First-principles data

Pt5GaAs (P4/mmm, #123), Ge at the As position, site fraction 1/4 by BEEF-vdW -> density of states within about 0.4 eV of the Fermi level 0.282 states/eV per atom
HfNi2Si2 (I4/mmm, #139), Mo at the Ni position, site fraction 1/10 by PBEsol -> density of states within about 0.4 eV of the Fermi level 0.555 states/eV per atom
Ti6AuAs2 (P31m, #157), neutral vacant Ti site (11-fold site), 27-atom supercell by r2SCAN (remark: doubtful: a label or description may not fit the structure that was computed) -> density of states within about 0.4 eV of the Fermi level 0.841 states/eV per atom
Ba2Mg3In4Al (C222, #21), Sn at the Mg position (4-fold site), site fraction 1/9 by vdW-DF-C09 -> density of states within about 0.4 eV of the Fermi level 0.425 states/eV per atom